- Al2Zr2O7 (No. 12): DFT (PBEsol) mean atomic volume 12.3 A^3/atom